amorphous phase of In-Ga-Zn-O with 2:1:3 cation stoichiometry, Zn atom (bonded to 4 O at 1.97 to 2.02 Å), pristine, quenched model 5 by r²SCAN (remark: such values missed their lab check; a learned potential made the glass; the sign means little, as η is near 1) => zinc-67 quadrupolar coupling C_Q 11.8 MHz, quadrupolar asymmetry 0.96